Simulation summary

| Formula | Symmetry | Case | Functional | Remark | Result |
|---|---|---|---|---|---|
| Zr4CuGa | I422 | neutral Ga-on-Zr antisite, 24-atom cell | r2SCAN+SOC | - | DOS near E_F (about ±0.4 eV) 0.904 states/eV per atom |
| TaTi2Mo5 | P42/mmc | - | optB88-vdW | - | DOS near E_F (about ±0.4 eV) 1.004 states/eV per atom |
| AlB2 (aluminium diboride) | P6/mmm, #191 | - | r2SCAN+D3(BJ) | - | DOS near E_F (about ±0.4 eV) 0.120 states/eV per atom |
| PdGaF6 | P-1, #2 | V_Ga⁰, 32-atom simulation cell | r²SCAN | - | DOS near E_F (about ±0.4 eV) 0.271 states/eV per atom |
| Ba2Au4Ga3Sb | C222 | - | LDA | - | DOS near E_F (about ±0.4 eV) 0.497 states/eV per atom |
| BaPtBi | P-6m2 | - | HSE06 | - | DOS near E_F (about ±0.4 eV) 0.539 states/eV per atom |
| NbAu2 | P6/mmm, #191 | Zr_Au, 8.33% Zr-doped | rVV10 | - | DOS near E_F (about ±0.4 eV) 0.693 states/eV per atom |
| Ge3Si2C | P3m1, #156 | C_Ge⁰ (next to 3 Ge and 1 Si), 24-atom simulation cell | GFN1-xTB (tight binding) | - | DOS near E_F (about ±0.4 eV) 0.120 states/eV per atom |
| WMoRu3Co3 | P-6m2, #187 | Ni_Ru, 1 out of 9 | SG4 | - | DOS near E_F (about ±0.4 eV) 0.906 states/eV per atom |
| Ti4Ir7Ge6 | Im-3m, #229 | - | MS-B86bl | doubtful: the average over energy may be far from the value at the Fermi level itself, and can even change the other way | DOS near E_F (about ±0.4 eV) 0.704 states/eV per atom |
| Y2ZrN3 | I4/mmm | - | LDA | - | DOS near E_F (about ±0.4 eV) 0.188 states/eV per atom |
| Ta2FeB2 | P4/mbm, #127 | C_B, 1 out of 12 | r²SCAN | - | DOS near E_F (about ±0.4 eV) 0.304 states/eV per atom; DOS spin polarization near E_F 14.96 %; net magnetic moment of the simulation cell (spin only) 12.13 μB; largest local spin magnetic moment μ_spin 2.117 μB |